Calculated properties

Compound  Symmetry  Method  Result
ScVCl6  C2/c  HSE06  computed direct gap E_g^dir 2.97 eV
Ba2AlOsO6  Fm-3m  r2SCAN  computed direct gap E_g^dir 0.97 eV; computed fundamental gap including spin–orbit effects 0.72 eV
C7H6N6O2  P-1  r2SCAN+rVV10  computed direct gap E_g^dir 2.15 eV
Fe5Ge3O12  Fdd2  HSE06  computed direct gap E_g^dir 1.60 eV